{"formula": "Bi2P2Te4I3Br", "sg": "Cm", "xc": "B3PW91", "remark": "doubtful: it includes the strain energy of another functional's geometry", "energy of mixing from BiPTe2I2 and BiPTe2Br2 in the Pm structure [meV/atom]": 2.939}